First-principles data

| crystal | symmetry | case | theory | remark | result |
|---|---|---|---|---|---|
| wurtzite HgS | P63mc | (11-20) surface, 4.2 Å film | DFT (PBE) | doubtful: it includes the strain energy of another functional's geometry | surface energy 0.11 J/m2 |
| InGa2N3 | Imm2 | (010) surface, 10.0 Å film | DFT (PBE) | - | surface energy 1.57 J/m2 |
| wurtzite BP | P63mc | neutral P vacancy, 36-atom cell, P-rich | rVV10 | doubtful: it includes the strain energy of another functional's geometry | formation energy 5.48 eV |
| Sn3S5Se | R3 | sheet, 3 layers thick | PBEsol+D3(BJ) | doubtful | electron affinity 5.38 eV |
| HfVS4 | P-3m1 | Nb substituting for V, 1 in 4 | rev-vdW-DF2 | - | lattice constant a 3.473 Å; lattice constant c 11.45 Å; mean distance from the doped site to its 6 nearest neighbours 2.476 Å; change in volume per atom 1.901 % |
| NiAl | R-3m | - | DFT-LDA | - | density of states within about 0.4 eV of the Fermi level 0.514 states/eV per atom |
| PdAg3 | P-6m2 | (11-20) surface, 5.6 Å film | EAM (force field) | - | surface energy 1.20 J/m2 |
| niobium tetratelluride | P4/mcc | - | PET-OMat-S (machine-learned potential) | - | formation energy -0.33 eV/atom |
| niobium diselenide | P6_3/mmc | sheet, thickness 1 layer | MACE-MPA-0 (machine-learned potential) | doubtful: it includes the strain energy of another functional's geometry | formation energy -0.80 eV/atom |
| NbP | I41md | (110) surface, 8.2 Å film | DFT (PBE) | - | work function 3.91 eV |
| (110) rocksalt cesium fluoride surface | Fm-3m | 4.3 Å thin film | DFT (PBE) | doubtful: it includes the strain energy of another functional's geometry | surface energy 0.17 J/m2 |
| BiSbSe2Te | R3m | iodine atom occupying a tellurium lattice site (ITe), 1 of 7 replaced | PBE+D3(BJ) | - | substitution energy 0.05 eV |
| (010) PtNiSi2 surface | Pmn2_1 | 5.4 Å thin film | DFT (PBE) | - | mean distance to the nearest neighbour 2.335 Å; distance between the film's outermost nuclei 4.371 Å; shortest distance between two atoms 2.287 Å |
| LuSc3Ga2Al2O12 | R3 | - | DFT (r2SCAN) | doubtful: the cell and its end members may not have kept one structure | energy of mixing from Lu2GaAlO6 and Sc2GaAlO6 in the R3 structure 4.464 meV/atom |
| (11-20) ordered AlP0.2As0.8 surface | R3m | 8.0 Å thin film | DFT (PBE) | - | computed smallest direct gap 1.444 eV |
| (001) Ni3Sb4 surface | C2/m | 15.7 Å thin film | DFT (PBEsol) | - | work function 4.48 eV |
| (110) ordered Ta0.5Nb0.5Tc surface | Fm-3m | 4.5 Å thin film | DFT (PBE) | - | surface energy 2.64 J/m2 |
| (010) ordered Ga0.5Al0.5N surface | Pmc2_1 | 5.4 Å thin film | PBE0@PBE | - | ionization energy 7.05 eV |
| titanium dioxide | Fd-3m | nitrogen atom occupying an oxygen lattice site (NO), 1 of 16 replaced | DFT (PBEsol) | - | lattice constant a 8.369 Å; mean distance from the doped site to its 2 nearest neighbours 1.876 Å; change in volume per atom 0.924 % |
| ordered Cd0.5Zn0.5Al0.5Ga1.5O4 | Cm | - | DFT (PBE) | - | computed band gap 1.16 eV |
| (001) tungsten digermanide surface | I4/mmm | 12.3 Å thin film | DFT (PBEsol) | - | surface energy 1.83 J/m2 |
| PdNb2Se3S3 | - | sheet | DFT (PBE) | doubtful | work function 5.17 eV |
| MgZnO2 | P3m1 | - | PET-MAD-S 1.6+D3(BJ) (machine-learned potential) | - | volume 11.7 Å³/atom |
| (001) rocksalt germanium carbide surface | - | 10.9 Å thin film | DFT (PBEsol) | doubtful | density of states within about 0.2 eV of the Fermi level 0.332 states/eV per atom |